We ran r2SCAN meta-GGA on Ba2FeOsO6 (Fm-3m) and found that its total magnetic moment per atom is 0.0 μ_B/atom.
We ran GGA-PBE on Tl2SrO2F4 (Ccce) and found that its total magnetic moment per atom is 0.0 μ_B/atom.
When Li5NiN2 (P-3m1) is calculated with GGA-PBE, the total magnetic moment per atom is 0.1 μ_B/atom.
We ran r2SCAN meta-GGA on Ca2EuSbN (P4/mmm) and found that its total magnetic moment per atom is 1.4 μ_B/atom.
We ran r2SCAN+rVV10 on V2O5 (C2/m) and found that its total magnetic moment per atom is 0.0 μ_B/atom.
We ran r2SCAN+rVV10 on TaW4C5 (Amm2) and found that its total magnetic moment per atom is 0.0 μ_B/atom.
When Ni5Al4Si6 (I4/mmm) is calculated with r2SCAN meta-GGA, the total magnetic moment per atom is 0.0 μ_B/atom.
When OsBe2 (Fd-3m) is calculated with GGA-PBE, the total magnetic moment per atom is 0.0 μ_B/atom.
When Y2Fe14Co3 (R-3m) is calculated with r2SCAN meta-GGA, the total magnetic moment per atom is 2.2 μ_B/atom.
When Li9SbAs2 (Immm) is calculated with HSE06 hybrid DFT, the total magnetic moment per atom is 0.0 μ_B/atom.
When LiLuCd2 (Fm-3m) is calculated with r2SCAN meta-GGA, the total magnetic moment per atom is 0.0 μ_B/atom.
We ran r2SCAN meta-GGA on Lu2YFe3Al3 (R-3m) and found that its total magnetic moment per atom is 0.5 μ_B/atom.